With DFT-r2SCAN, we obtain for Ti2AuAl (111) [P4/mmm, No. 123] a surface energy per unit area of 1.76 J m-2. With DFT-r2SCAN, we obtain for CsBSe3 [P2_1/c, No. 14] a shear elastic modulus of 8 GPa and an E-modulus of 20 GPa. With r2SCAN+rVV10, we obtain for AgIn3As2Te2 [P-4m2, No. 115] a bulk modulus B of 51 GPa. With DFT-r2SCAN, we obtain for RhSn (100) [P2_13, No. 198] (remark: on (100), nearest to Rh and Sn) a ΔE‡_diss(H2O*, r²SCAN) of 0.92 eV, a H2O dissociation barrier starting from the gas-phase molecule at the r2SCAN level of 0.58 eV, an energy of dissociatively adsorbed H2O with adjacent fragments, using the r²SCAN functional of 0.09 eV and an E_TS for H2O dissociation in r2SCAN of 0.585 eV. With DFT-r2SCAN, we obtain for Ni2Si3 [P6_3/mmc, No. 194] a ρ of 5.22 g/cm³, a ΔE vs. competing phases of 15 meV atom⁻¹, a cohesive energy of 5.05 eV atom⁻¹ and a DOS at the Fermi level of 0.27 per eV per atom. Calculations on RbC4N5 [P2_1/c, No. 14] with derived from HSE06, and from the study of self-trapping (r2SCAN, with the carrier's self-interaction removed), with any spin-orbit correction yield a computed bandgap with any SOC correction, minus the depth of the hole polaron level of 3.46 eV. Calculations on DyAsTe [Pnma, No. 62] with DFT-HSE06 (remark: 4f levels left out) yield a computed E_g^dir of 0.58 eV and a computed E_gap with SO coupling of 0.49 eV. With DFT-r2SCAN, we obtain for V3Mn3Si2 (10-14) [R32, No. 155] (spin polarisation off) a surface energy per unit area of 3.01 J m-2. Calculations on ordered AgGaSe1.5S0.5 [C2, No. 5] with a search for surface states (r2SCAN+rVV10) (remark: may differ on a face or cut of like energy) yield a computed intrusion of empty surface bands into the bulk gap of 0.00 eV, a computed band gap narrowing due to occupied surface states of 0.00 eV and a computed total in-gap energy width of surface states of 0.00 eV. With DFT-r2SCAN, we obtain for Hf8Zr7WO32 [P1, No. 1] an E_f of -3.63 eV atom⁻¹. With DFT-PBEsol, we obtain for orthorhombic Mo2NiB2 a net magnetic moment μ of 0.00 μ_B/atom. Calculations on Ba2PbO3 [P-1, No. 2] with DFT-r2SCAN yield a bulk modulus B of 34 GPa. Calculations on NaBa16Cu31O32 (310) [C2/m, No. 12] with DFT-r2SCAN yield a surface energy per unit area of 0.72 J m-2. With DFT-r2SCAN, we obtain for ZrFe4Al8 [I4/mmm, No. 139] a mean formation energy of a set of vacancies of 1.94 eV. With DFT-r2SCAN, we obtain for the (013) surface of CuHf6N4 [Cmcm] a surface energy per unit area of 2.14 J m-2. With HSE06+D3, we obtain for CrW7S16 [P-6m2] a ρ of 7.69 g/cm³ and a ΔE vs. competing phases of 65 meV atom⁻¹.